Simulation summary

NbBr5 adsorbed on a silicon-terminated NbSi2(10-12) slab precovered with 6.5 bromine atoms per nm², lateral cell area: 1.53 nm² by r2SCAN+rVV10//rev-vdW-DF2 (remark: the same calculation in rev-vdW-DF2 missed its lab check on clean surfaces; the surface itself rearranges; an adsorbed state may be short-lived; it may split as it lands; it binds differently on the clean surface) -> E_ads − E_ads(clean surface), positive if weaker 2.37 eV
ordered In0.5Al0.5P in P-4m2, No. 115, Ar_i center by r2SCAN with HSE06 band edges (remark: the carriers may be the host's own; a lower state may be missing; a further charge may be stable) -> most positive stable charge 2 e, lowest stable defect charge state 0.00 e
TiC(001)/P4mm-PbZr0.5Ti0.5O3(001)/TiC(001) capacitor under short-circuit boundary conditions, 16 cation planes thick, ending in (Zr,Ti)O2 below and PbO above, ordered alloy, rock-salt TiC strained to fit the film, abrupt single-domain model, polarized toward the top interface, planes counted from the interface that the polarization points away from by r2SCAN+rVV10 (remark: not checked against measurements; the electrode is strained by up to 7.7%) -> Fermi-level density of states of cation layer 13 0.043 per eV per cation, Fermi-level density of states of cation layer 14 0.019 per eV per cation, Fermi-level density of states of cation layer 15 0.18 per eV per cation, Fermi-level density of states of cation layer 16 0.29 per eV per cation
SiO2 on polar GaN surfaces, Ga dangling bond (backed by three N) with Ge in place of the Ga (charge +2; 1.2 Å into the GaN from the interface at the Ga face (0001) of GaN; nearest its centre are Ge at 0.0 Å, N at 1.8 Å and N at 1.8 Å) in a stack by PBEsol on HSE06 geometries (remark: atoms' shifts narrowly missed their lab check; one small model of the interface) -> initial-state contribution to the defect-induced Ga 2p binding-energy shift of an atom 3.0 Å from the defect's center 1.25 eV, defect-induced Ga 2p BE shift without final-state effects (mean of 2 atoms 3.2 Å from the defect center, lower signed value of the 2 site types there) 1.04 eV, average initial-state Ga 2p BE shift due to the defect for the 2 atoms in the higher-valued of 2 groups 3.2 Å from its center 1.12 eV, defect-induced initial-state Ga 2p binding-energy shift for one atom 3.3 Å from the defect center (lower-valued of 2 site types at that distance) 1.03 eV, change in Ga 2p binding energy on introducing the defect (initial-state model, single atom, higher in value of 2 kinds of site 3.3 Å from the defect centre) 1.19 eV, initial-state contribution to the defect-induced O 1s binding-energy shift of an atom 3.4 Å from the defect's center 1.18 eV
the aqueous cleavage of the B-O bond of BF2-OSi(OH)3 (a cluster model of borosilicate glass) by HO2⁻ (keeping its O-O bond), 3 further explicit waters, etchant at 1 mol/L, associative path by PBE0-D3(BJ)/SMD//B3LYP-D4 (remark: this method missed its lab check; no saddle was found, so a constrained structure stands in for it) -> ΔG‡(TS1) relative to separated reactants (B–O formation + 2 H transfers, 25 °C) -15.6 kJ mol⁻¹, relative Gibbs energy of TS3 (B-O scission, 25 °C, separated reactants = 0) -4.4 kJ mol⁻¹
GaAlAs2 (P-4m2) with Zn on 3.12% of the Al sites (3.4×10²⁰ cm⁻³), ordered alloy, periodic array of neutral dopants, at the undoped r2SCAN lattice by r2SCAN (remark: the same calculation in HSE06 missed its lab check) -> SOC-induced change in optical effective mass (undoped host, rigid bands, same hole concentration) 23 %
ZnTe (F-43m) with Br on 6.25% of the Te sites (1.1×10²¹ cm⁻³), periodic array of neutral dopants, at the undoped r2SCAN+rVV10 lattice, no spin-orbit coupling by TASK on r2SCAN geometries (remark: the same calculation in HSE06 missed its lab check) -> calculated bandgap shift upon doping, measured between the host-like band edges -0.166 eV
TaN in P-6m2, No. 187, vacancy-mediated osmium diffusion, substituting for Ta, as a complex with a vacant Ta site by optB86b-vdW on r2SCAN geometries (remark: the same calculation in r2SCAN missed its lab check) -> E_a for diffusion at constant c_v 2.58 eV
substitutional Mo on an Al site near the amorphous Al2O3/amorphous InGaZnO4 interface, 0.6 Å into the amorphous Al2O3 from interface 2, at a site bonded to 4 O, Fermi level at the VBM of amorphous InGaZnO4, against bcc Mo and fcc Al by r2SCAN (remark: one site in one model; includes a wider rearrangement of the stack; not converged with the cell's size; an unsure charge correction; not checked against measurements) -> E_f (q = +3) -1.05 eV
an extra Ta atom in amorphous Ru80P20, relaxed from the largest voids, mean over sites by PBEsol on r2SCAN geometries (remark: the same calculation in r2SCAN missed its lab check; a learned potential made the glass; other atoms move most in some hops; single hops understate the barrier to diffusion) -> minimum single-hop barrier 1.39 eV
cation-codoped polar orthorhombic ZrO2 containing Si (6.25% of cation sites) and Ce (6.25% of cation sites), fully relaxed Zr28Si2Ce2O64 supercell, one special quasi-random structure by HSE06 on r2SCAN+rVV10 geometries (remark: not checked against measurements) -> calculated bandgap energy (counting any defect levels) 3.91 eV
GaCl3(ads) on bare monoclinic-phase HfO2(-111), associative (non-dissociative) adsorption at 0.76 nm⁻² by RPBE-D3//r2SCAN+rVV10 (remark: not checked against measurements; counts from the monomer, though the vapour can be largely dimers) -> E_ads (negative for stable adsorption) -2.35 eV